B segregated at the Σ3 (112)[1-10] symmetric tilt grain boundary in fcc Cu, A = 0.63 nm² per solute
functional: r²SCAN
remark: not checked against measurements
energy change on moving the solute from an interstitial site in bulk Cu to its most stable site on either fracture surface: -0.80 eV

N dopant at the coincident-lattice interphase boundary between Cu(111) and body-centred cubic Ta(110), 0.78 nm² of interface per solute atom, supercell with 14:10 surface cells, rotation angle 10.2°, in-plane strains in Ta of 3.1% and -2.7%
functional: r²SCAN
remark: not checked against measurements; an idealized interface, with no sites tried inside the Ta; the conductor would break within itself first
energy to move a solute from an interstitial site in bulk Cu to the Cu fracture surface (negative if bound): -0.66 eV

C-doped Cu(111)/bilayer graphene coincidence interface, solute density one per 0.66 nm², 12:13 coincidence cell, 16.1° rotation, graphene strained by -1.5% and -1.5%
functional: r2SCAN+rVV10
remark: not checked against measurements; an idealized interface, with no sites tried inside the graphene; may not be fully relaxed
energy to move a solute from an interstitial site in bulk Cu to the Cu fracture surface (negative if bound): -0.28 eV

interfacial N in a coherent heterostructure of Cu(111) and two h-BN layers, interfacial solute density of one atom per 0.66 nm², 1:1 surface cells in coincidence at 0°, BN side strained by 0.7% and 0.7%
functional: r2SCAN+rVV10
remark: not checked against measurements; an idealized interface, with no sites tried inside the BN
energy to move a solute from an interstitial site in bulk Cu to the Cu fracture surface (negative if bound): -0.69 eV

O segregated to the coincidence interface between Cu(001) and TiN(001), interfacial solute density of one atom per 0.83 nm², 13:9 surface cells in coincidence at 33.7°, TiN side strained by 1.5% and 1.5%
functional: r²SCAN
remark: not checked against measurements; an idealized interface, with no sites tried inside the TiN
free-surface segregation energy from an interstitial site in bulk Cu (negative if bound), solute on the TiN fracture surface: -3.87 eV